formula	system	theory	nearest-neighbour distance d_NN of Re (neighbour: Te), charge +2 [Å]	off-centre displacement of the Re atom at charge +2 [Å]	nearest-neighbour distance d_NN of Re (neighbour: Te), charge +1 [Å]	off-centre displacement of the Re atom at charge +1 [Å]	nearest-neighbour distance d_NN of Re (neighbour: Te), charge 0 [Å]	off-centre displacement of the Re atom at charge 0 [Å]
zinc blende CdTe	rhenium on the cadmium site	DD-RSH-CAM	2.61	0.07	2.69	0.02	2.76	0.04